First-principles data

Task: estimate the PBEsol result for perovskite SrTiO3 with 4 Sr replaced by La and 4 Ti by Sc in a supercell of 8 formula units (disorder modeled by one quasirandom supercell at zero stress) (remark: not checked against measurements).
Answer: energy with respect to 0.5 SrTiO3 + 0.5 LaScO3 in their perovskite phases 60.3 meV per formula unit

Q: What does DD-RSH-CAM give for a zinc substitutional on boron in hexagonal BN (remark: this method missed its lab check on levels)?
A: The ZPL (e⁻ capture at q = 0) is 4.15 eV, the Franck-Condon shift d_FC for capture of an electron by a center of charge 0 is 0.70 eV, the avg. phonon energy (e⁻ capture at q = 0) is 130 meV, the lower bound on the HR factor for electron capture at charge 0 is 5.4, the classical ΔE_b for nonradiative electron capture at charge 0 is 4.23 eV and the PL peak position for radiative electron capture by the 0 charge state is 3.45 eV.

Task: estimate the r²SCAN+rVV10//rev-vdW-DF2 result for the reaction Ti(CH3)(NH3)Cl3* → Ti(NH3)Cl3* + CH3* on N/Ti-terminated TiN(100) (remark: this method puts whole depositions too far uphill).
Answer: reaction energy relative to isolated adsorbed species, without coadsorbate interactions 0.74 eV

Q: What does r²SCAN+rVV10 give for polar orthorhombic (Pca21) Hf0.5Zr0.5O2 with Gd on 12.5% of the cation sites and compensating vacancies on 3.12% of the O sites ((111) film at 0% biaxial strain, one quasi-random Hf14Zr14Gd4O62 cell)?
A: The ρ is 8.123 g/cm^3 and the effective frequency of the polar phonons is 285 cm⁻¹.

Task: estimate the optB88-vdW//r²SCAN+rVV10 result for Mo(C6H6)2 adsorbed on a full inhibitor layer of acetic acid (bound by AcOH + OH* → C2H3O2* + H2O; 5.4 per nm²), less one molecule per cell, on amorphous Al2O3 film surface with an areal OH density of 7.2/nm² (1.11 nm² of surface per supercell) (remark: not checked against measurements; a structure isn't fully relaxed; one patch of a glass that a learned potential made; the reference layer relaxed to a lower form; the slab has a lower form).
Answer: molecular adsorption energy, E(surface + molecule) − E(surface) − E(molecule) -1.00 eV

Q: What does ωB97M-V//ωB97X-D3(BJ) give for the vapor-phase conversion of NbBr5 and Al(C2H5)3 into Nb(C2H5)Br4 and Al(C2H5)2Br by exchange of ligands?
A: The Eckart tunneling correction factor for the highest transition state at 100 °C is 1, the Eckart tunneling correction factor for the highest transition state at 200 °C is 1, the Eckart tunneling correction factor for the highest transition state at 300 °C is 1 and the Eckart tunneling correction factor for the highest transition state at 400 °C is 1.

Q: What does transition-state theory on r²SCAN+rVV10 give for the reaction AlEt3 → C6H14Al* + H* (by C-H scission; AlEt3 = triethylaluminium) on clean (110) surface of molybdenum (1.12 nm² slab cell, gas phase at 10 Pa) (remark: this method missed its lab check on sticking probabilities; a lower path may exist; with estimated vibrations)?
A: The log10 of the net rate per site in s⁻¹ at 150 °C, for this reaction in the absence of competing ones is 4.4, the log10 of the net rate per site in s⁻¹ at 250 °C, for this reaction in the absence of competing ones is 4.3, the log10 of the net rate per site in s⁻¹ at 350 °C, for this reaction in the absence of competing ones is 4.3 and the log10 of the net rate per site in s⁻¹ at 450 °C, for this reaction in the absence of competing ones is 4.3.

Task: estimate the ωB97M-V/SMD//B3LYP-D4 result for the first transition state in the aqueous cleavage of the Si-Ge bond of Si(SiH3)2(OH)-GeH3 (a cluster model of SiGe) by HF (3 further explicit waters, etchant at 1 mol/L, associative path; at this point: Si-F forms and 2 H transfers).
Answer: bond order (Wiberg) of the Si–Ge linkage to the departing fragment 0.76, IAO charge on the central Si atom 0.76 e, leaving-germanium IAO charge 0.01 e and Wiberg bond order of the Si–F bond being formed 0.31

Q: What does collision theory for hard spheres 5 Å across give for the gas-phase reaction Si(CH3)3(N(CH3)2) + Si(O)(OSiH3)2 → Si(CH3)3(OSi(OSiH3)2(N(CH3)2)) (second reactant: a molecular model of a silanone, which is an Si=O; surface modeled: silica) (remark: not checked against measurements; no saddle was found, and the real rate may be far lower)?
A: The log10 of an upper limit on the rate constant (cm³ molecule⁻¹ s⁻¹) at 100 °C in the high-pressure limit is -9.6, the log10 of an upper limit on the rate constant (cm³ molecule⁻¹ s⁻¹) at 200 °C in the high-pressure limit is -9.5, the log10 of an upper limit on the rate constant (cm³ molecule⁻¹ s⁻¹) at 300 °C in the high-pressure limit is -9.5 and the log10 of an upper limit on the rate constant (cm³ molecule⁻¹ s⁻¹) at 400 °C in the high-pressure limit is -9.4.

Q: What does LC-ωPBE-D3(BJ)/SMD//B3LYP-D4 give for the aqueous cleavage of the Sn-O bond of Sn(OH)3-OSi(OH)3 (a cluster model of a silicate of Sn) by water (3 further explicit waters, in pure water, hydrolysis) (remark: this method missed its lab check; the change with temperature is unreliable; rough, as its top isn't a saddle; the metal has fewer neighbors than in many solids, so may react far more easily than its film; the metal may hold too few waters; ωB97M-V's barriers on metals are below measured ones; forms with a further bridge, which can be much lower, were left out)?
A: The log₁₀(k_TST/s⁻¹) per bond (pure H₂O, 80 °C) is 5.8 and the log₁₀(k_TST/s⁻¹) per bond (pure H₂O, 160 °C) is 6.9.

Task: estimate the optB88-vdW//rev-vdW-DF2 result for the reaction TiCpCl3* + Al* → TiCpCl2* + AlCl* on Al-terminated γ-TiAl(110) (remark: the same calculation in rev-vdW-DF2 missed its lab check).
Answer: activation energy relative to the separately adsorbed reactants 0.23 eV

Task: estimate the RPBE result for the Al-doped Σ9 (221)[1-10] symmetric tilt grain boundary in fcc Cu (solute coverage of 1.3 nm⁻²) (remark: the same calculation in r2SCAN missed its lab check; the solute's site lies off the boundary plane).
Answer: E_seg at the most stable site (reference: most stable site in bulk Cu, negative = bound) -0.01 eV

Task: estimate the r²SCAN on r²SCAN+rVV10 geometries result for one H2 molecule in H-containing amorphous SiBCN (8 at.% H, simulated as Si28B24N54C8H10) (at one cell's bottleneck, in a ring of 3 Si, 4 B, 1 C and 6 N atoms, centred 1.54 Å from the nearest atom of the undisturbed glass, closest contact H to H 1.79 Å) (remark: not checked against measurements; the glass is a bond-switching model; for the intact gas, which may also react with the glass).
Answer: permeation barrier (highest point on the lowest-barrier path through the glass, relative to the free gas) 0.70 eV and migration energy E_m (deepest site to the peak of the lowest-barrier path across the glass) 0.77 eV

Task: estimate the scalar-relativistic r²SCAN result for an isolated Cs⁰–Os⁰ atom pair (energetically lowest electronic state obtained).
Answer: HOMO energy at 1.5 Å -4.56 eV, HOMO energy at 1.6 Å -4.67 eV, HOMO energy at 1.8 Å -4.10 eV, HOMO energy at 2 Å -3.49 eV, HOMO energy at 2.2 Å -3.80 eV and HOMO energy at 2.4 Å -3.76 eV

Task: estimate the r2SCAN result for a nearest-neighbor C_{O}–N_{O} pair in monoclinic HfO2 (space group P21/c) (charge +1, at a 3-fold site of O, C1 symmetry, local vibrational mode: the only one, mainly a stretch of N-C).
Answer: fraction of the mode's kinetic energy localized on the defect's C atom 0.57 and fraction of the mode's kinetic energy localized on the defect's N atom 0.43

Task: estimate the HSE06 result for interstitial O in bixbyite In2O3 (space group Ia-3) (net spin 1 μB at charge -1 and 0 μB at charge -2) (remark: one charge is never the lowest (negative U); the host also self-traps holes; such barriers missed their lab check, and real ones can be far lower).
Answer: activation barrier for capture of a hole at charge -2, Marcus model 0.11 eV